Simulation summary

Co substituting for Ti at the (131) twin boundary in C54 TiSi2, substituting for Ti 1.3 Å from the boundary plane, one solute atom per 0.73 nm², with a the shortest axis and c the longest | r²SCAN (remark: not checked against measurements) | energy of the segregated solute minus that of the solute on a substitutional site in bulk TiSi2: -0.09 eV